Calculations on Zr on Sr's site in SrZrF6 (space group Cmme) (in the growth that favours it most) with r2SCAN with HSE06 band edges (remark: further charges may be stable) yield a defect formation energy with EF halfway between the VBM and CBM of -2.73 eV.